compound	symmetry	system	method	remark	result	observed
NbHfN2	P-6m2	-	r²SCAN	-	density of states within about 0.2 eV of the Fermi level 0.333 states/eV per atom; mean Fermi velocity 4.648 10⁵ m/s	-
Sr2Ag2AsPb	P-6m2	-	r²SCAN	-	density of states within about 0.2 eV of the Fermi level 0.383 states/eV per atom	-
InCuF2Cl2	P4mm	-	SCAN	-	density of states within about 0.2 eV of the Fermi level 0.223 states/eV per atom	-
In2CaSi2	P4mm	+2% biaxial strain parallel to (001), zero out-of-plane strain	PBEsol	-	density of states within about 0.2 eV of the Fermi level 0.197 states/eV per atom; energy relative to the unstrained cell 6.529 meV/atom; mean in-plane stress, positive in tension 2.076 GPa	-
Ga4InP2Sb3	R3m	(0001) in-plane biaxial strain of +0.75%	PBEsol	-	density of states within about 0.2 eV of the Fermi level 0.034 states/eV per atom; energy relative to the unstrained cell 1.056 meV/atom; mean in-plane stress, positive in tension 0.942 GPa	-
Hf3TiN4	R-3m	-	PBEsol	-	density of states within about 0.2 eV of the Fermi level 0.309 states/eV per atom	-
Si	Pm-3m	-2% biaxial strain in the (111) plane	PW91	-	density of states within about 0.2 eV of the Fermi level 0.408 states/eV per atom; mean Fermi velocity 13.29 10⁵ m/s	-
SnPb3	Fm-3m	-	LAK	-	density of states within about 0.2 eV of the Fermi level 0.544 states/eV per atom	-
Al3NiRu2	Cmmm	+1.5% biaxial strain parallel to (001), zero out-of-plane strain	LDA	doubtful: the average over energy may be far from the value at the Fermi level itself, and can even change the other way	density of states within about 0.2 eV of the Fermi level 0.278 states/eV per atom	-
Ga2AlBi3	I-4m2	-	r²SCAN	doubtful	density of states within about 0.2 eV of the Fermi level 0.029 states/eV per atom	-
W3MoC4	Imm2	-1.5% uniaxial strain along [100]	PBEsol	-	density of states within about 0.2 eV of the Fermi level 0.160 states/eV per atom; energy relative to the unstrained cell 4.750 meV/atom; uniaxial stress, positive in tension -9.270 GPa	-
RuZrSr2O6	P4/mmm	at 2 GPa	AM05	-	density of states within about 0.2 eV of the Fermi level 0.416 states/eV per atom; largest spin moment on one atom 0.926 μB	-
W4GaAlC2	P-6m2	-1% uniaxial strain along [0001]	PBEsol	-	density of states within about 0.2 eV of the Fermi level 0.538 states/eV per atom; energy relative to the unstrained cell 0.874 meV/atom; uniaxial stress, positive in tension -1.912 GPa	-
WO2	P4_2/mnm	same cell size and shape as SnO2	PBEsol	-	density of states within about 0.2 eV of the Fermi level 0.855 states/eV per atom	-
RuCo3Si4	R3	+1.5% biaxial strain in the (10-10) plane	PBEsol	-	density of states within about 0.2 eV of the Fermi level 0.584 states/eV per atom; spin polarisation near the Fermi level -38.06 %; largest spin moment on one atom 0.270 μB; mean in-plane stress, positive in tension 5.950 GPa	-
simple cubic Sn	-	-	LDA	-	density of states within about 0.2 eV of the Fermi level 0.545 states/eV per atom; mean Fermi velocity 13.43 10⁵ m/s; shear modulus (Hill average) 16.49 GPa; Young's modulus (Hill average) 45.22 GPa; elastic constant C11 131.2 GPa; elastic constant C12 21.96 GPa	Sn (I41/amd): shear modulus 20.8 GPa; Sn (β, I41/amd): Young's modulus 49.9 GPa (293 K)
BaTaTe3	P63/mmc	at 4.5 GPa	PBEsol	-	density of states within about 0.2 eV of the Fermi level 0.435 states/eV per atom	-
Ta3Te2Se	P-6m2	-	PBEsol	-	density of states within about 0.2 eV of the Fermi level 0.794 states/eV per atom	-
CaCu5-type Cu5Sr	-	+4.5% biaxial strain parallel to (0001), zero out-of-plane strain	r²SCAN	-	density of states within about 0.2 eV of the Fermi level 0.407 states/eV per atom; energy relative to the unstrained cell 32.66 meV/atom; mean in-plane stress, positive in tension 6.769 GPa	-
Na3Sb	Pmm2	+2.4% uniaxial strain along [010], other dimensions held	r²SCAN	doubtful	density of states within about 0.2 eV of the Fermi level 0.208 states/eV per atom; mean Fermi velocity 7.035 10⁵ m/s; energy relative to the unstrained cell 2.931 meV/atom	-
SiSn	I-4m2	at 2 GPa	PBEsol	-	density of states within about 0.2 eV of the Fermi level 0.394 states/eV per atom; mean Fermi velocity 12.57 10⁵ m/s	-
CuGd2O4	I4/mmm	same cell size and shape as Pr2CuO4	PW91	doubtful	density of states within about 0.2 eV of the Fermi level 0.115 states/eV per atom; spin polarisation near the Fermi level 14.02 %	-
Cd2SrSb2	P-3m1	same cell size and shape as BaCd2Sb2	PW91	doubtful	density of states within about 0.2 eV of the Fermi level 0.039 states/eV per atom	-
RuMoRbAs2	I-4m2	-	r²SCAN	-	density of states within about 0.2 eV of the Fermi level 0.542 states/eV per atom	-